Calculated properties

| Formula | Symmetry | System | Functional | Remark | Result |
|---|---|---|---|---|---|
| monoclinic HfO2 | P21/c | Al on Hf's site next to interstitial Cu, charge +1, spin 1/2, about C1 symmetry, nucleus: O with 1 Al at 1.92 Å, 1 Cu at 1.95 Å and 2 Hf at 2.17 to 2.22 Å, 1.95 Å from the atom with the most spin | DD-PBE0 on HSE06 geometries | - | isotropic ¹⁷O hyperfine constant A$_{iso}$ -40.4 MHz; anisotropic ¹⁷O hyperfine coupling constant b (A∥ = a + 2b) -15.6 MHz; ¹⁷O quadrupolar coupling constant C$_{Q}$ 3.54 MHz; local spin population from Voronoi analysis 0.085 electrons |
| corundum (Al$_{2}$O$_{3}$) | - | gallium–gallium defect pair (Ga$_{\mathrm{Al}}$–Ga$_{\mathrm{Al}}$), charge +1, spin 1/2, about C1 symmetry, nucleus: O with 2 Al at 1.86 to 1.91 Å and 1 Ga at 2.15 Å, with the most spin | HSE06 | - | isotropic ¹⁷O hyperfine constant A$_{iso}$ -48.5 MHz; anisotropic ¹⁷O hyperfine coupling constant b (A∥ = a + 2b) -102 MHz; ¹⁷O quadrupolar coupling constant C$_{Q}$ -11.3 MHz; EFG asymmetry parameter η 0.24; local spin population from Voronoi analysis 0.650 electrons; s-projected spin magnetization within the atom's PAW sphere 0.011 electrons |
| monoclinic Ga$_{2}$O$_{3}$ | - | substitutional sulfur on the oxygen site, charge +3, spin 1/2, on the O site with 3 Ga at a mean 1.91 Å, about C1 symmetry, nucleus: O with 3 Ga at 1.80 to 1.95 Å, 2.96 Å from the atom with the most spin | HSE06 | this charge is never the stable one | isotropic ¹⁷O hyperfine constant A$_{iso}$ -6.95 MHz; anisotropic ¹⁷O hyperfine coupling constant b (A∥ = a + 2b) -6.04 MHz; ¹⁷O quadrupolar coupling constant C$_{Q}$ 6.55 MHz; EFG asymmetry parameter η 0.25; local spin population from Voronoi analysis 0.034 electrons; s-projected spin magnetization within the atom's PAW sphere 0.001 electrons |
| baddeleyite (ZrO$_{2}$) | - | tantalum–germanium defect pair (Ta$_{\mathrm{Zr}}$–Ge$_{\mathrm{Zr}}$), charge 0, spin 1/2, about C1 symmetry, nucleus: O with 1 Ge at 1.84 Å and 2 Zr at 2.07 to 2.17 Å, 1.84 Å from the atom with the most spin | r²SCAN on HSE06 geometries | this charge is never the stable one; in a test radical the isotropic part was over 25% off the all-electron value | isotropic ¹⁷O hyperfine constant A$_{iso}$ -52.7 MHz; anisotropic ¹⁷O hyperfine coupling constant b (A∥ = a + 2b) -13.8 MHz |
| anatase TiO$_{2}$ | #141 | yttrium–aluminum defect pair (Y$_{\mathrm{Ti}}$–Al$_{\mathrm{Ti}}$), charge -1, spin 1/2, about Cs symmetry, nucleus: O with 1 Al at 2.03 Å, 1 Ti at 2.16 Å and 1 Y at 2.34 Å, with the most spin | PBEsol on HSE06 geometries | this charge is never the stable one | isotropic ¹⁷O hyperfine constant A$_{iso}$ -28.2 MHz; anisotropic ¹⁷O hyperfine coupling constant b (A∥ = a + 2b) -105 MHz; ¹⁷O quadrupolar coupling constant C$_{Q}$ -11.3 MHz; local spin population from Voronoi analysis 0.727 electrons |
| ordered Hf$_{0.5}$Zr$_{0.5}$O$_{2}$ | #7 | substitutional silver on the hafnium site, polar orthorhombic phase, Hf and Zr in alternate (001) planes, charge +1, spin 1, about C1 symmetry, nucleus: O with 2 Hf at 2.09 to 2.13 Å, 1 O at 2.19 Å and 1 Zr at 2.20 Å, 6.3 Å from the atom with the most spin | r²SCAN on HSE06 geometries | a lower, rearranged state exists; in a test radical the isotropic part was over 25% off the all-electron value | isotropic ¹⁷O hyperfine constant A$_{iso}$ -34.0 MHz; anisotropic ¹⁷O hyperfine coupling constant b (A∥ = a + 2b) -28.0 MHz |
| B4 ZnO | - | nitrogen–silver defect pair (N$_{\mathrm{O}}$–Ag$_{\mathrm{Zn}}$), charge -1, spin 1/2, about C3v symmetry, nucleus: O with 3 Zn at 1.92 to 1.93 Å and 1 Ag at 2.25 Å, 3.59 Å from the atom with the most spin, mean of 3 alike | DD-PBE0 on HSE06 geometries | - | isotropic ¹⁷O hyperfine constant A$_{iso}$ -8.11 MHz; anisotropic ¹⁷O hyperfine coupling constant b (A∥ = a + 2b) -5.17 MHz; ¹⁷O quadrupolar coupling constant C$_{Q}$ 1.56 MHz; local spin population from Voronoi analysis 0.029 electrons |
| B1 MgO | - | vacancy–titanium defect pair (v$_{\mathrm{O}}$–Ti$_{\mathrm{Mg}}$), charge 0, spin 1, about C4v symmetry, nucleus: O with 5 Mg at 2.08 to 2.12 Å and 1 Ti at 2.14 Å, 2.14 Å from the atom with the most spin, mean of 4 alike | PBEsol on HSE06 geometries | - | isotropic ¹⁷O hyperfine constant A$_{iso}$ 0.20 MHz; anisotropic ¹⁷O hyperfine coupling constant b (A∥ = a + 2b) -2.79 MHz; ¹⁷O quadrupolar coupling constant C$_{Q}$ 0.84 MHz; local spin population from Voronoi analysis 0.042 electrons |